DFT results

Wulff-shaped particle of cubic P-43m HfO2, bare, from bulk and surface energies alone
functional: one-shot HSE06 on r2SCAN+rVV10 orbitals and geometries
remark: the same calculation in r2SCAN+rVV10 missed its lab check; rests on films that keep their phase only while their symmetry is held; rough under about 2 nm
equivalent sphere diameter below which it is more stable than the monoclinic (P21/c) phase (at that phase's density): 0.94 nm